The neutral point defect V_Hf (site 1 of 2) in monoclinic ordered Hf0.75Ti0.25C (C2/m) (pure-element reservoirs, 32-atom supercell) was studied in PET-OMat-S (machine-learned potential), where its defect formation energy equals 9.07 eV.

Within PBE, tetragonal W2Ga5 (P4/mbm) (remark: doubtful: it includes the strain energy of another functional's geometry) is found to have a formation energy of 0.08 eV per atom.

a (010)-oriented monoclinic Ge2BiSbTe5 surface (Cm) (d_slab = 12.3 Å) was studied in TPSS (remark: doubtful: it includes the strain energy of another functional's geometry), where its E_surf equals 0.11 J/m².

tarbuttite (HZn2PO5) was studied in HSE06@PBE, where its computed band gap equals 5.38 eV.